Computed values

Crystal	Symmetry	System	Theory	Electron effective mass m* [m_0]
C₆H₁₈SSi₂	C2/c	under an applied pressure of 2 GPa	rVV10	0.53
Hg₂PbMgTe₄	I4̄2m	-	r2SCAN	0.24